[r²SCAN] CdSiI2F4 [I-4]: mass per unit volume = 3.43 g/cm^3, energy relative to competing phases = 18 meV per atom, cohesive energy = 3.81 eV/atom
[r2SCAN+rVV10] LiCuAl2Te4 (102) surface [I-4]: surface energy per unit area = 0.54 J m-2